Computed values

| compound | symmetry | case | functional | remark | ΔH_f (E_F = E_VBM + E_g/2) [eV] |
|---|---|---|---|---|---|
| O8ScSe2V | P21/c | Si_V defect, in the growth that favours it most | r2SCAN with HSE06 band edges | - | 3.02 |
| La3O6Y | R-3 | Y-site vanadium, site 3a at 0 0 0, in the growth that favours it most | r2SCAN with HSE06 band edges | - | 0.39 |
| O7STe2 | Pmn21 | Sn_Te defect, in the growth that favours it most | r2SCAN+rVV10 with HSE06 band edges | further charges may be stable; The perfect crystal gains by a distortion that a defect or a carrier set off in another calculation, so it is probably unstable at 0 K, and these numbers are for the undistorted form | 0.50 |
| Cs3H5Zn | I4/mcm | Mn_Zn defect, in equilibrium with the phases into which the crystal would decompose | r2SCAN with HSE06 band edges | - | 0.34 |
| ordered Mg0.25Cd0.75O | Pmmm | Cl_O defect, site 2s at 0.5 0 0.22, in the growth that favours it most | r2SCAN with HSE06 band edges | further charges may be stable | 0.30 |
| hexagonal La2O3 | P-3m1 | Pt on La's site, in the growth that favours it most | r2SCAN with HSE06 band edges | further charges may be stable | 0.96 |
| O12Pb4Ti3Zr | I4mm | Cr_Zr defect, in the growth that favours it most | r2SCAN with HSE06 band edges | - | -0.08 |
| double perovskite Ba2InNbO6 | - | In_Nb defect, in the growth that favours it most | r2SCAN with HSE06 band edges | further charges may be stable | -0.70 |